DFT results

SrAu5Al2As in Pmma by GGA-PBEsol -> total magnetic moment per atom 0.00 μ_B/atom